First-principles data

formula  symmetry  functional  theoretical density [g/cm^3]  cohesive energy Ec [eV per atom]  density of states at the Fermi energy [per eV per atom]
CrMn2As2  C2/m  r2SCAN  5.64  3.46  0.10